First-principles data

When a substitutional gallium impurity (Ga_{C}) in diamond (carbon) (charge 0, spin 1/2, about C3v symmetry, nucleus: C with 4 C at 1.53 to 1.55 Å, 2.34 Å from the atom with the most spin, mean of 3 alike) is calculated with PBEsol on HSE06 geometries, the isotropic ¹³C hyperfine coupling a is 14.1 MHz, the axial ¹³C hyperfine coupling b (A∥ = a + 2b) is 4.87 MHz and the net spin on the atom (in its Voronoi cell) is 0.035 electrons. We ran DD-PBE0 on HSE06 geometries on a magnesium–oxygen defect pair (Mg_{Si}–O_{C}) in 4H-silicon carbide (P6_3mc) (4H polytype, charge +1, spin 1/2, on the hexagonal site of C and the quasi-cubic site of Si, about C1 symmetry, nucleus: C with 3 Si at 1.85 to 1.86 Å and 1 Mg at 2.16 Å, with the most spin) and found that its isotropic ¹³C hyperfine coupling a is 34.0 MHz, its axial ¹³C hyperfine coupling b (A∥ = a + 2b) is 43.8 MHz and its net spin on the atom (in its Voronoi cell) is 0.461 electrons.